DFT results

According to r2SCAN+rVV10, a tetragonal PbZr0.5Ti0.5O3(001) thin film (space group P4mm) with chromium (001) top and bottom electrodes shorted together (17 cation planes thick, ending in PbO, ordered alloy, bcc Cr strained to fit the film, abrupt single-domain model, planes counted from the interface that the polarization points away from) (remark: not checked against measurements) has a local cation–anion polar displacement normal to the interface at cation plane 1 of 0.56 Å, a local cation–anion polar displacement normal to the interface at cation plane 2 of 0.37 Å, a local cation–anion polar displacement normal to the interface at cation plane 3 of 0.50 Å, a local cation–anion polar displacement normal to the interface at cation plane 4 of 0.37 Å, a local cation–anion polar displacement normal to the interface at cation plane 5 of 0.50 Å and a local cation–anion polar displacement normal to the interface at cation plane 6 of 0.37 Å.
According to r2SCAN+rVV10, a shorted capacitor of tetragonal (P4mm) PbZr0.5Ti0.5O3 (001) between Rh(001) electrodes (17 cation planes thick, ending in (Zr,Ti)O2, ordered alloy, fcc Rh strained to fit the film, abrupt single-domain model, planes counted from the interface that the polarization points away from) (remark: not checked against measurements; the electrode is strained by up to 6.0%) has a local cation–anion polar displacement normal to the interface at cation plane 1 of 0.30 Å, a local cation–anion polar displacement normal to the interface at cation plane 2 of 0.41 Å, a local cation–anion polar displacement normal to the interface at cation plane 3 of 0.33 Å, a local cation–anion polar displacement normal to the interface at cation plane 4 of 0.43 Å, a local cation–anion polar displacement normal to the interface at cation plane 5 of 0.33 Å and a local cation–anion polar displacement normal to the interface at cation plane 6 of 0.43 Å.
According to r2SCAN+rVV10, a Pca2_1 Hf0.5Zr0.5O2(111) ferroelectric capacitor with Rh(111) electrodes under short-circuit boundary conditions (6 cation planes thick, ordered alloy, fcc Rh strained to fit the film, abrupt single-domain model, polarization counted from cubic fluorite, with 1/2 O added and 1/2 H added for each outermost cation at its top interface, polarized away from the top interface, planes counted from the interface that the polarization points away from) (remark: not checked against measurements) has a local cation–anion polar displacement normal to the interface at cation plane 1 of 0.16 Å, a local cation–anion polar displacement normal to the interface at cation plane 2 of 0.16 Å, a local cation–anion polar displacement normal to the interface at cation plane 3 of 0.16 Å, a local cation–anion polar displacement normal to the interface at cation plane 4 of 0.17 Å, a local cation–anion polar displacement normal to the interface at cation plane 5 of 0.16 Å and a local cation–anion polar displacement normal to the interface at cation plane 6 of 0.22 Å.
According to r2SCAN+rVV10, a shorted capacitor of wurtzite Al0.67Sc0.33N (0001) between Ti-ended TiN(111) electrodes (8 cation planes thick, ordered alloy with zigzag chains of the rarer cation, rock-salt TiN strained to fit the film, abrupt single-domain model, polarized from bottom to top, with one added H atom in the layer of cation plane 6 from the bottom, one per 55 Å², neutral cell, planes counted from the interface that the polarization points away from) (remark: not checked against measurements; the electrode is strained by up to 5.6%) has a local cation–anion polar displacement normal to the interface at cation plane 1 of 0.60 Å, a local cation–anion polar displacement normal to the interface at cation plane 2 of 0.49 Å, a local cation–anion polar displacement normal to the interface at cation plane 3 of 0.49 Å, a local cation–anion polar displacement normal to the interface at cation plane 4 of 0.50 Å, a local cation–anion polar displacement normal to the interface at cation plane 5 of 0.49 Å and a local cation–anion polar displacement normal to the interface at cation plane 6 of 0.59 Å.
At the r2SCAN+rVV10 level, a short-circuited Mo(110)/HfO2(001)/Mo(110) capacitor with a polar Pca2_1 film (8 cation planes thick, bcc Mo strained to fit the film, abrupt single-domain model, polarization counted from cubic fluorite, with 1/2 O added for each outermost cation at its top interface, polarized away from the top interface, planes counted from the interface that the polarization points away from) (remark: not checked against measurements) shows a local cation–anion polar displacement normal to the interface at cation plane 1 of 0.33 Å, a local cation–anion polar displacement normal to the interface at cation plane 2 of 0.30 Å, a local cation–anion polar displacement normal to the interface at cation plane 3 of 0.31 Å, a local cation–anion polar displacement normal to the interface at cation plane 4 of 0.31 Å, a local cation–anion polar displacement normal to the interface at cation plane 5 of 0.31 Å and a local cation–anion polar displacement normal to the interface at cation plane 6 of 0.32 Å.
At the r2SCAN+rVV10 level, a shorted capacitor of wurtzite AlN (0001) between O-ended RuO2(101) electrodes (8 cation planes thick, rutile RuO2 strained to fit the film, single domain, polarized from bottom to top, with one N moved from the film's outermost layer into the electrode at the bottom interface, one per 50 Å², neutral cell, planes counted from the interface that the polarization points away from) (remark: not checked against measurements; an electrode reconstructed; the vacancy moved or changed its form; the defect may be spread over several sites) shows a local cation–anion polar displacement normal to the interface at cation plane 1 of 0.88 Å, a local cation–anion polar displacement normal to the interface at cation plane 2 of 0.55 Å, a local cation–anion polar displacement normal to the interface at cation plane 3 of 0.56 Å, a local cation–anion polar displacement normal to the interface at cation plane 4 of 0.56 Å, a local cation–anion polar displacement normal to the interface at cation plane 5 of 0.56 Å and a local cation–anion polar displacement normal to the interface at cation plane 6 of 0.56 Å.
At the r2SCAN+rVV10 level, a shorted ferroelectric capacitor with P4mm KNbO3(001) meeting the terminal Ru plane of RuAl(001) at both interfaces (16 cation planes thick, ending in NbO2 below and KO above, CsCl-type RuAl strained to fit the film, abrupt single-domain model, polarized away from the top interface, planes counted from the interface that the polarization points away from) (remark: not checked against measurements; the electrode is strained by up to 5.8%) shows a local cation–anion polar displacement normal to the interface at cation plane 1 of 0.35 Å, a local cation–anion polar displacement normal to the interface at cation plane 2 of 0.10 Å, a local cation–anion polar displacement normal to the interface at cation plane 3 of 0.11 Å, a local cation–anion polar displacement normal to the interface at cation plane 4 of 0.13 Å, a local cation–anion polar displacement normal to the interface at cation plane 5 of 0.08 Å and a local cation–anion polar displacement normal to the interface at cation plane 6 of 0.13 Å.
At the r2SCAN+rVV10 level, a Pca2_1 Hf0.5Zr0.5O2(111) ferroelectric capacitor with Pt(111) electrodes under short-circuit boundary conditions (6 cation planes thick, ordered alloy, fcc Pt strained to fit the film, abrupt single-domain model, polarization counted from cubic fluorite, with Nb in place of all the outermost cations and 1/2 O added for each outermost cation at its top interface, polarized away from the top interface, planes counted from the interface that the polarization points away from) (remark: not checked against measurements; an electrode reconstructed) shows a local cation–anion polar displacement normal to the interface at cation plane 1 of 0.03 Å, a local cation–anion polar displacement normal to the interface at cation plane 2 of 0.17 Å, a local cation–anion polar displacement normal to the interface at cation plane 3 of 0.18 Å, a local cation–anion polar displacement normal to the interface at cation plane 4 of 0.19 Å, a local cation–anion polar displacement normal to the interface at cation plane 5 of 0.18 Å and a local cation–anion polar displacement normal to the interface at cation plane 6 of 0.25 Å.
According to r2SCAN+rVV10, a wurtzite-phase Al0.67Sc0.33N(0001) layer between two platinum (111) contacts held at the same potential (8 cation planes thick, ordered alloy with zigzag chains of the rarer cation, fcc Pt strained to fit the film, abrupt single-domain model, with Nb in place of the metal of the electrode's first plane at its top interface, polarized away from the top interface, planes counted from the interface that the polarization points away from) (remark: not checked against measurements; an electrode reconstructed) has a local cation–anion polar displacement normal to the interface at cation plane 1 of 0.61 Å, a local cation–anion polar displacement normal to the interface at cation plane 2 of 0.53 Å, a local cation–anion polar displacement normal to the interface at cation plane 3 of 0.54 Å, a local cation–anion polar displacement normal to the interface at cation plane 4 of 0.55 Å, a local cation–anion polar displacement normal to the interface at cation plane 5 of 0.54 Å and a local cation–anion polar displacement normal to the interface at cation plane 6 of 0.54 Å.